Calculated properties

* a single Rh adatom at a close-packed step of Pt(100): transition-state theory on PBEsol with r²SCAN+rVV10's prefactor (remark: the same calculation in r2SCAN+rVV10 missed its lab check on barriers; functionals disagree on its spin) hopping rate per path for step descent at 25 °C 2.3e-12 s⁻¹, hopping rate per path for step descent at 100 °C 1.7e-07 s⁻¹, hopping rate per path for step descent at 250 °C 0.059 s⁻¹, hopping rate per path for step descent at 400 °C 69 s⁻¹
* single Au adatom at a close-packed step of fcc Co(100): transition-state theory on RPBE (remark: the same calculation in r2SCAN+rVV10 missed its lab check on barriers) hopping rate per path for step descent at 25 °C 8600 s⁻¹, hopping rate per path for step descent at 100 °C 380000 s⁻¹, hopping rate per path for step descent at 250 °C 2.9e+07 s⁻¹, hopping rate per path for step descent at 400 °C 3.2e+08 s⁻¹
* isolated In adatom at the A-type step (square microfacet) of Ir(111): transition-state theory on RPBE with r²SCAN+rVV10's prefactor (remark: the same calculation in r2SCAN+rVV10 missed its lab check on barriers; only a scale, as the barrier is under 3 kT) hopping rate per path for step descent at 25 °C 9.6e+11 s⁻¹, hopping rate per path for step descent at 100 °C 9.6e+11 s⁻¹, hopping rate per path for step descent at 250 °C 9.6e+11 s⁻¹, hopping rate per path for step descent at 400 °C 9.6e+11 s⁻¹
* isolated Zn adatom at the B-type step (triangular microfacet) on Pd(111): transition-state theory on RPBE with PBEsol's prefactor (remark: the same calculation in r2SCAN+rVV10 missed its lab check on barriers; the slab's magnetism may be an artefact) hopping rate per path for step descent at 25 °C 1.2e+07 s⁻¹, hopping rate per path for step descent at 100 °C 1.4e+08 s⁻¹, hopping rate per path for step descent at 250 °C 2.4e+09 s⁻¹, hopping rate per path for step descent at 400 °C 1.2e+10 s⁻¹
* isolated Ag adatom at the A-type step (square microfacet) of Al(111): transition-state theory on RPBE with r²SCAN+rVV10's prefactor (remark: the same calculation in r2SCAN+rVV10 missed its lab check on barriers) hopping rate per path for step descent at 25 °C 6.5e+10 s⁻¹
* isolated In adatom at the A-type step (square microfacet) of Ru(0001): transition-state theory on r²SCAN+rVV10 with PBEsol's prefactor (remark: this method missed its lab check on barriers; the slab's magnetism may be an artefact) hopping rate per path for step descent at 25 °C 1.7e+09 s⁻¹, hopping rate per path for step descent at 100 °C 5.9e+09 s⁻¹, hopping rate per path for step descent at 250 °C 2.5e+10 s⁻¹
* single Sn adatom at a densely packed step edge of Mo(110): transition-state theory on RPBE with r²SCAN+rVV10's prefactor (remark: the same calculation in r2SCAN+rVV10 missed its lab check on barriers) hopping rate per path for step descent at 25 °C 1.3 s⁻¹, hopping rate per path for step descent at 100 °C 350 s⁻¹, hopping rate per path for step descent at 250 °C 220000 s⁻¹, hopping rate per path for step descent at 400 °C 7.7e+06 s⁻¹
* a single Al adatom at an A step (with a square microfacet) of Au(111): transition-state theory on RPBE with r²SCAN+rVV10's prefactor (remark: the same calculation in r2SCAN+rVV10 missed its lab check on barriers; a lower site may have been missed; the adatom is metastable, as it's lower once it enters or rearranges the surface) hopping rate per path for step descent at 25 °C 3.9e+10 s⁻¹, hopping rate per path for step descent at 100 °C 9.6e+10 s⁻¹
* single Mg adatom at a densely packed step edge of Ni(100): transition-state theory on r²SCAN+rVV10 with RPBE's prefactor (remark: this method missed its lab check on barriers) hopping rate per path for step descent at 25 °C 0.41 s⁻¹, hopping rate per path for step descent at 100 °C 180 s⁻¹, hopping rate per path for step descent at 250 °C 180000 s⁻¹, hopping rate per path for step descent at 400 °C 8.2e+06 s⁻¹
* single Nb adatom at a densely packed step edge of Ag(100): transition-state theory on r²SCAN+rVV10 (remark: this method missed its lab check on barriers; the adatom is metastable, as it's lower once it enters or rearranges the surface) hopping rate per path for step descent at 25 °C 2.3e-05 s⁻¹, hopping rate per path for step descent at 100 °C 0.065 s⁻¹, hopping rate per path for step descent at 250 °C 560 s⁻¹, hopping rate per path for step descent at 400 °C 85000 s⁻¹
* single Nb adatom at a densely packed step edge of Rh(100): transition-state theory on RPBE with PBEsol's prefactor (remark: the same calculation in r2SCAN+rVV10 missed its lab check on barriers) hopping rate per path for step descent at 25 °C 2.3e-16 s⁻¹, hopping rate per path for step descent at 100 °C 9.8e-11 s⁻¹, hopping rate per path for step descent at 250 °C 0.00025 s⁻¹, hopping rate per path for step descent at 400 °C 0.89 s⁻¹
* single Sn adatom at a densely packed step edge of Ta(110): transition-state theory on r²SCAN+rVV10 with PBEsol's prefactor (remark: this method missed its lab check on barriers; the program warned about an electronic state; the slab's magnetism may be an artefact) hopping rate per path for step descent at 25 °C 0.00016 s⁻¹, hopping rate per path for step descent at 100 °C 0.27 s⁻¹, hopping rate per path for step descent at 250 °C 1300 s⁻¹, hopping rate per path for step descent at 400 °C 150000 s⁻¹